With DFT (r2SCAN), we obtain for Pr2Zr2O5S2 [I4/mmm, no. 139] a net magnetic moment μ of 0.36 μ_B/atom.
With DFT-PBEsol, we obtain for Cd2MgSTe2 [Cm, no. 8] an electron effective mass m* of 0.12 mₑ.
Calculations on Hf2PbSiO8 [Cmm2] with hybrid DFT (HSE06) yield a calculated VBM–CBM gap of 3.12 eV.
Calculations on LaYSbN2 [I4mm, no. 107] with MACE-MPA-0 (machine-learned potential) (remark: doubtful: it relaxed to a cell whose proportions differ from the given one's by over 8%) yield a heat of formation of -0.80 eV/atom.
With DFT-PBEsol, we obtain for BaYPt2 [P4/mmm] (on the lattice of CaYPt2) a (ρλ)_ab of 11.75 10⁻¹⁶ Ω m² and a bulk resistivity × MFP, c direction of 23.05 10⁻¹⁶ Ω m².
With hybrid DFT (HSE06), we obtain for TaTiSb [P4/nmm, no. 129] (in the HfTiSb lattice) a D(E) averaged from about 0.2 eV below to about 0.2 eV above E_F of 0.538 states/eV per atom.
Calculations on SrZnSeO5 [C2/c, no. 15] (in the SrZnTeO5 lattice) with HISS yield a calculated E_g (direct) of 3.044 eV.
With DFT (LDA), we obtain for MgSnO2 [I4mm] (-0.5% biaxial strain in the (100) plane) a lowest ω_opt(Γ) (< 0 if imaginary) of 222.5 1/cm.
With PET-OMAD-S (machine-learned potential), we obtain for In3Al4P7 [R3m] (remark: without LO-TO splitting) a highest phonon wavenumber at q = 0 (without LO–TO splitting) of 450 1/cm.
Calculations on Mo3Rh [Immm, no. 71] with DFT-PBEsol yield a B_0 of 275 GPa.
With GFN1-xTB (tight binding), we obtain for Al3P2As [I-4m2, no. 119] a Hill-averaged shear modulus G_H of 34.81 GPa, an aggregate Young's modulus Y (VRH) of 89.41 GPa, a C11 of 123.9 GPa, a C12 of 29.94 GPa, a C13 of 53.88 GPa and a C33 of 98.95 GPa.
With DFT-PBEsol, we obtain for Mg3CdZn4Se8 [P3m1, no. 156] (remark: without LO-TO splitting) a highest phonon wavenumber at q = 0 (without LO–TO splitting) of 331 1/cm.
With hybrid DFT (HSE06), we obtain for Ag2Au2SeS [Pm, no. 6] a calculated VBM–CBM gap of 1.57 eV.
Calculations on In4N2PAs [Pmm2, no. 25] with Hartree-Fock+SOC yield a calculated VBM–CBM gap of 4.52 eV.
With DFT (LDA), we obtain for MgZn2CdS2Se2 [Pm, no. 6] a calculated VBM–CBM gap of 1.21 eV.
Calculations on LaMnSi [P4/nmm, no. 129] with rVV10 yield a net magnetic moment μ of 0.61 μ_B/atom. In the lab, it shows a saturation moment per atom of 0.08 μB (PbFCl type).